First-principles data

Compound  Space group  System  Functional  Ionization potential [eV]
Sc4InN5  I4/m  (001) surface, 6.8 Å film  r2SCAN+rVV10  4.11
ε-lutetium sesquisulfide  -  (0001) slab, thickness t = 9.0 Å  PBEsol  7.03
delafossite silver aluminium oxide  #166  (11-20) slab, thickness t = 8.7 Å  PBEsol  5.34
Ge2PBr  #31  nanosheet, thickness 1 layer  rev-vdW-DF2  5.70